| compound | symmetry | theory | remark | electron effective mass [electron masses] |
|---|---|---|---|---|
| monoclinic Sb4SSe3Te2 | Cm, no. 8 | r²SCAN+D3(BJ) | doubtful | 0.78 |